{"compound": "Mg3CuGa3Ge2", "space_group": "P-62m", "method": "DFT (r2SCAN)", "imaginary part of the dielectric constant due to interband transitions at 0.5 eV": 23, "imaginary part of the dielectric constant due to interband transitions at 0.75 eV": 20, "imaginary part of the dielectric constant due to interband transitions at 1 eV": 39, "imaginary part of the dielectric constant due to interband transitions at 1.25 eV": 39, "imaginary part of the dielectric constant due to interband transitions at 1.5 eV": 32, "imaginary part of the dielectric constant due to interband transitions at 2 eV": 45}
{"compound": "MgInGa4", "space_group": "F-43m", "method": "DFT (r2SCAN)", "volume per atom [Å³ per atom]": 19.7}
{"compound": "CaIn3Bi2", "space_group": "C2/c", "method": "r2SCAN+rVV10", "enthalpy of formation [eV atom⁻¹]": -0.28}
{"compound": "ScZrTi2Sb2", "space_group": "I4mm", "method": "DFT (r2SCAN)", "Sc-3d N(E_F) per eV per Sc atom": 0.43, "Zr-4d N(E_F) per eV per Zr atom": 0.78, "Ti-3d N(E_F) per eV per Ti atom": 0.64, "Sb-5s N(E_F) per eV per Sb atom": 0.003, "Sb-5p N(E_F) per eV per Sb atom": 0.044}